HSE06 + SOC run on interface of InP with CdS₁₋ₓSeₓ (x = 0.1875), coherently strained to (110)-oriented InP (remark: this method failed a lab check: barrier for electrons) finished: electron barrier from the first layer into the second = -0.208 eV
HSE06 + SOC run on interface of HgₓZn₁₋ₓTe (x = 0.0625) with CdS₁₋ₓSeₓ (x = 0.8125), coherently strained to (001)-oriented ZnTe finished: electron barrier from the first layer into the second = -1.19 eV, hole barrier from the first layer into the second = 0.883 eV, calculated first layer's gap = 1.78 eV, calculated second layer's gap = 1.47 eV
HSE06 + SOC run on interface of Si₁₋ₓGeₓ (x = 0.8125) with Ge, coherently strained to (001)-oriented Ge finished: electron barrier from the first layer into the second = 0.00911 eV, hole barrier from the first layer into the second = -0.117 eV, calculated first layer's gap = 0.824 eV, calculated second layer's gap = 0.716 eV
HSE06 + SOC run on interface of In₀.₅₆₂₅Al₀.₄₃₇₅As₀.₆₈₇₅Sb₀.₃₁₂₅ with GaSb, coherently strained to (001)-oriented GaSb finished: electron barrier from the first layer into the second = 0.250 eV, hole barrier from the first layer into the second = -0.506 eV, calculated first layer's gap = 0.846 eV, calculated second layer's gap = 0.589 eV
HSE06 + SOC run on interface of InAs₁₋ₓPₓ (x = 0.125) with InₓGa₁₋ₓAs (x = 0.375), coherently strained to (001)-oriented InP finished: electron barrier from the first layer into the second = 0.118 eV, hole barrier from the first layer into the second = 0.0370 eV, calculated first layer's gap = 0.447 eV, calculated second layer's gap = 0.602 eV
a dielectric-dependent hybrid + SOC run on BaHf0.75Ti0.25O3/YInO3 on PbZr0.5Hf0.5O3(001) (remark: this method failed a lab check: barrier for electrons) finished: electron barrier from the first layer into the second = 0.308 eV
HSE06 + SOC run on In0.5625Al0.4375As0.3125P0.6875/In0.5625Al0.0625Ga0.375As on InP(001) finished: electron barrier from the first layer into the second = -0.691 eV, hole barrier from the first layer into the second = -0.418 eV, calculated first layer's gap = 1.80 eV, calculated second layer's gap = 0.691 eV
HSE06 + SOC run on In0.9375Al0.0625As0.3125P0.6875/InP on InP(001) finished: electron barrier from the first layer into the second = 0.0651 eV, hole barrier from the first layer into the second = 0.170 eV, calculated first layer's gap = 1.15 eV, calculated second layer's gap = 1.38 eV
HSE06 + SOC run on interface of ZnₓCd₁₋ₓSe (x = 0.625) with ZnS₁₋ₓTeₓ (x = 0.625), coherently strained to (001)-oriented Zn₀.₆₂₅Cd₀.₃₇₅Se finished: electron barrier from the first layer into the second = 0.638 eV, hole barrier from the first layer into the second = -0.589 eV, calculated first layer's gap = 1.85 eV, calculated second layer's gap = 1.90 eV
HSE06 + SOC run on InP/In0.5625Ga0.4375As on InP(001) finished: electron barrier from the first layer into the second = -0.329 eV, hole barrier from the first layer into the second = -0.454 eV, calculated first layer's gap = 1.38 eV, calculated second layer's gap = 0.601 eV
HSE06 + SOC run on interface of InAs₁₋ₓPₓ (x = 0.5625) with InₓAl₁₋ₓAs (x = 0.4375), coherently strained to (001)-oriented InP finished: electron barrier from the first layer into the second = 0.521 eV, hole barrier from the first layer into the second = 0.110 eV, calculated first layer's gap = 0.896 eV, calculated second layer's gap = 1.53 eV
a dielectric-dependent hybrid + SOC run on interface of KNbO₃ with BaTiO₃, coherently strained to (001)-oriented KNbO₃ (remark: this method failed a lab check: barrier for electrons) finished: electron barrier from the first layer into the second = 0.438 eV